First-principles data

According to HSE06, Mn on Ga's site next to interstitial H in wurtzite GaN in P63mc (charge 0, spin 5/2, about C3v symmetry, nucleus: Ga with 4 N at 1.93 to 2.00 Å, 2.73 Å from the atom with the most spin, mean of 3 alike) (remark: the isotropic part lacks core polarization) has a gallium-69 hyperfine parameter along the principal axis of weakest coupling of 0.30 MHz, a gallium-69 hyperfine parameter along the principal axis of second-strongest coupling of 1.17 MHz and a ⁶⁹Ga principal hyperfine coupling constant (largest in magnitude) of 2.57 MHz.